First-principles data

[r2SCAN] ordered Ge0.8Si0.2 [C2/m], (100) face, 11.5 Å film with H-terminated surfaces: ionisation energy = 4.70 eV
[PET-MAD-S 1.6+D3(BJ) (machine-learned potential)] AgSnInSe3 [Cmcm] (remark: without LO-TO splitting): highest Γ-point phonon frequency = 212 cm-1